B1 MgS (001), 12.9 Å thick | PBE (remark: doubtful: it includes the strain energy of another functional's geometry) | surface energy: 0.38 J/m^2
Th₂Ag (101) in I4/mcm, #140, 11.3 Å thick | r2SCAN+SOC | electronic DOS in a window of about ±0.2 eV centered on the Fermi energy: 1.264 states/eV per atom
Sn₂GeS₂Se₄ in Cm, #8 | r2SCAN+D3(BJ) | average electron effective mass: 0.30 mₑ
ordered LiSe₀.₇₅S₀.₂₅ in P3m1, #156 | PET-OMat-S (machine-learned potential) | compression modulus: 33 GPa
CrFeB8 in P2/m | r2SCAN | electronic DOS in a window of about ±0.4 eV centered on the Fermi energy: 0.173 states/eV per atom
ordered Sn₀.₅Ge₀.₅ in R3̄m, #166 | PBE | electronic DOS in a window of about ±0.4 eV centered on the Fermi energy: 0.204 states/eV per atom
CoCu₅ in P2/m, #10 | RPBE (remark: doubtful: it includes the strain energy of another functional's geometry) | E_f: 0.14 eV/atom
ZrMnAuIn (110) in P4mm, #99, 4.9 Å thick | PBE | surface energy: 0.91 J/m^2
1T-TiS₂, Tiᵢ[0], 27-atom simulation cell, +1.5% equibiaxial strain parallel to (0001) | LDA (remark: doubtful) | electronic DOS in a window of about ±0.4 eV centered on the Fermi energy: 0.462 states/eV per atom
WRu₃O₈ in R3̄, #148, F_O (next to 3 Ru), doped with 6.25% fluorine | LDA | electronic DOS in a window of about ±0.4 eV centered on the Fermi energy: 0.564 states/eV per atom
Mg₄PbP₂As₂ in P4/mmm, #123, Mg_Pb[0], 36-atom supercell, referenced to the pure elements | PBEsol | E_form: -0.40 eV
SnO, ultrathin sheet | r2SCAN+D3(BJ) | electron affinity: 2.35 eV